r2SCAN predicts that YFeAlSi₂ (P3m1) has a volume of 19 Å³/atom. r2SCAN predicts that Pd₅Ag₂Si₃ (P1̄) has an energy above competing phases of 34 meV/atom and a states at Fermi level of 0.18 per eV per atom. r2SCAN+rVV10 predicts that Cs2Mg3Te4 (Ibam) (gap: G0W0, wavelength: 589, thickness: 500) has a calculated Kane energy of the transition across the least direct gap of 0.00 eV. r2SCAN gives FePtIrTe₅ (P3m1) a bulk modulus of 36 GPa. r2SCAN predicts that the (501) face of Ni₃Pt₄ (Immm) has a surface energy of 1.9 J/m2. r2SCAN+DMFT at 600 K with a fixed double counting, paramagnetic predicts that FePd₂Pt (P4/mmm) (double counting: fixed, bands: r2scan, kelvin: 600) has a paramagnet's gap by DMFT of 0.0 eV, a paramagnet's largest lasting local moment along one axis by DMFT of 2.95 μB and a largest instantaneous local moment along one axis by DMFT of 3.08 μB. r2SCAN predicts that Ca₂WAl (Pmma) (remark: the magnetic order is undecided) has a magnetic moment of 0.0 μB/atom. r2SCAN predicts that MgMn₄Ge₃ (P6₃/mmc) has a density of 6.29 g/cm³, an energy above competing phases of 70 meV/atom, a cohesive energy of 3.44 eV/atom and a states at Fermi level of 0.41 per eV per atom. r2SCAN gives TbTiTaN4 (Pnma) a density of 9.11 g/cm³ and an energy above competing phases of 33 meV/atom. r2SCAN+rVV10 predicts that Cs₈Pb₇ZnO₁₂ (R3) has a formation energy of -1.4 eV/atom. r2SCAN gives Fe2Co2B (Pmmn) a formation energy of -0.2 eV/atom. r2SCAN+rVV10 predicts that MgTaSbO₆ (P3̄1m) has a volume of 12 Å³/atom. r2SCAN gives the (202̄3) face of WFe (P6₃/mmc) a surface energy of 3.0 J/m2. r2SCAN+U gives V3Si2O7 (C2/m) a volume of 14 Å³/atom. r2SCAN predicts that the (110) surface of Mo2N (Fd-3m) has a surface energy of 2.5 J/m2. r2SCAN+U predicts that KMnO₂ (Cmcm) has a formation energy of -1.9 eV/atom. r2SCAN predicts that Pd₅C₃Bi (Amm2) has a magnetic moment of 0.0 μB/atom. r2SCANh predicts that Be4Ga2Ge3SiN10 (P21) has a volume of 9 Å³/atom. r2SCAN+rVV10 gives BiTa₂S₇ (P2₁/m) a volume of 22 Å³/atom. HSE06 gives Y₂ScZrO₅N (P31m) a calculated least direct gap of 3.36 eV and a calculated band gap with spin-orbit coupling of 3.27 eV. r2SCAN+U predicts that LiMoO₂ (Fd3̄m) has a density of 5.48 g/cm³ and an energy above competing phases of 7 meV/atom. r2SCAN gives the (211) face of tetragonal Mo₂NiB₂ (nonmagnetic calculation) a surface energy of 3.1 J/m2. r2SCAN predicts that TaRu₁₆Si₁₅ (P4/mmm) has a centre of the filled Ru d states of -3.79 eV. r2SCAN+rVV10 gives Sc₇Zr₂S₁₁ (P1̄) a change of volume with Li down to 0.05 V of 90 %. r2SCAN+U gives Fe₃Sc₂GaO₉ (P3̄c1) a shear modulus of 77 GPa and a Young's modulus of 203 GPa. r2SCAN+rVV10 predicts that TiMn₃RuP₄ (C2/m) has a formation energy of -0.7 eV/atom. r2SCAN gives the (310) face of zircon-type ThSiO₄ a surface energy of 1.1 J/m2. r2SCAN gives La₂Cr₂B₃ (P3̄m1) a magnetic moment of 0.0 μB/atom. r2SCAN gives Ba₁₂Zn₇N₆ (P3̄) (nonmagnetic calculation) a density of 5.16 g/cm³, a cohesive energy of 3.03 eV/atom and a states at Fermi level of 0.29 per eV per atom. r2SCAN+rVV10 predicts that PbGe₃Se₄ (Pm3̄m) has a density of 6.42 g/cm³, an energy above competing phases of 129 meV/atom, a cohesive energy of 3.48 eV/atom and a states at Fermi level of 0.02 per eV per atom. r2SCAN gives RbN₂ (Immm) a largest atomic moment of 0.11 μB, a magnetisation of 0.00 T and a size of the spin polarisation at Fermi level of 0.00 %. r2SCAN+U predicts that SrCu₃O₄ (Pmmm) has a formation energy of -1.4 eV/atom.